We ran DFT-PBEsol on Si impurity in the (111) Σ7 twist grain boundary of FCC Cu (solute coverage of one atom per 1.16 nm²) (remark: the same calculation in r2SCAN missed its lab check) and found that its energy change on moving the solute from a substitutional site in bulk Cu to the most stable segregation site is -0.12 eV.
When Sn at the Cu(111)/Mo(110) coincidence interface (Γ = 1/1.11 atoms/nm², 10:8 interface supercell, twisted by 5.3°, Mo lattice strained 0.3% and -1.7%) is calculated with RPBE (remark: not checked against measurements; an idealized interface, with no sites tried inside the Mo), the energy change on moving the solute from a substitutional site in bulk Cu to the most stable segregation site is -0.47 eV.
When Ni at the Cu(111)/Ti(0001) coincidence interface (most stable interstitial site that displaces no host atom, one solute atom per 0.66 nm², matched at 4:3 surface cells, rotated by 30°, Ti strained by -0.6% and -0.6%) is calculated with DFT (r2SCAN) (remark: not checked against measurements; an idealized interface, with no sites tried inside the Ti), the solute binding energy relative to a substitutional site in bulk Cu, negative if bound is 0.98 eV.
We ran DFT (r2SCAN) on Br at the coincidence interface of Cu(111) with β-Si3N4(0001) (substituting for Cu 0.9 Å from the interface plane, one solute atom per 0.50 nm², matched at 9:1 surface cells, rotated by 0°, Si3N4 strained by -0.3% and -0.3%) (remark: not checked against measurements; an idealized interface, with no sites tried inside the Si3N4) and found that its solute binding energy relative to a substitutional site in bulk Cu, negative if bound is -0.73 eV.
We ran DFT (r2SCAN) on Pt at the coincidence interface of Cu(111) with Si-terminated 3C-SiC(111) (substituting on the most open Cu site, one solute atom per 0.72 nm², matched at 13:9 surface cells, rotated by 13.9°, SiC strained by -1.4% and -1.4%) (remark: not checked against measurements; an idealized interface, with no sites tried inside the SiC) and found that its solute binding energy relative to a substitutional site in bulk Cu, negative if bound is -0.26 eV.
We ran DFT (r2SCAN) on chromium at the coincidence-lattice interface of copper (111) with the titanium-terminated (111) face of TiN (substituting on the most open Cu site, one solute atom per 0.66 nm², matched at 4:3 surface cells, rotated by 30°, TiN strained by -2.4% and -2.4%) (remark: not checked against measurements; an idealized interface, with no sites tried inside the TiN) and found that its solute binding energy relative to a substitutional site in bulk Cu, negative if bound is -0.11 eV.